Computed values

Compound, Case, Functional, Bond length d(Cl-Cl) [Å], Vertical distance above the highest heavy atom of the adsorbate-free surface [Å]
surface-hydroxylated m-HfO2(001) (7.6 OH_br/nm²), "Cl atom (bonded to Cl) of intact adsorbed Cl2, at a coverage of 0.95/nm²", r²SCAN+rVV10, 2.07, 2.7